Computed values

Calculations on Mg2Hg2Se3Te [Pm] with PBE yield an electron effective mass m* of 0.07 m₀. With r²SCAN, we obtain for magnesium chloride [P4_2/mnm] an electron effective mass m* of 0.39 m₀. Calculations on Ca3ZnO4 [R-3m] with LDA (VWN) yield an electron effective mass m* of 0.45 m₀. With r²SCAN, we obtain for Y3BiO4Se2 [Amm2] (+0.5% biaxial strain in the (010) plane) an electron effective mass m* of 0.94 m₀.